DFT results

compound & functional & remark & point-defect segregation energy from bulk CuAl$_2$ (negative if exothermic) [eV] \\
\hline
diffusion of the Al self-interstitial along the metastable form of the Σ5 (310)[001] symmetric tilt grain boundary in θ-CuAl2 & r²SCAN & not checked against measurements; metastable, as the host can rebuild around the defect; the defect's lowest form includes an antisite, and might come apart & -1.33 \\